Computed values

formula & space group & system & method & energy difference ΔE with respect to the ferromagnetically initialised state [meV per Mn atom] \\
\hline
MnGeO3 & C2/c & no spin & DFT (PBEsol) & 1145 \\